{"formula": "substitutional nitrogen on the oxygen site in the vicinity of the polar-face 4H-SiC/SiO2 interface", "case": "0.9 Å from interface 1 on the amorphous SiO2 side, Si-face (0001) 4H-SiC/SiO2 interface, bonded to 2 Si atoms", "xc": "TASK", "remark": "one site in one model; shallow levels aren't counted", "q(E_F = E_VBM), 4H-SiC [e]": 0.00, "stable charge state at the CBM of 4H-SiC [e]": -1}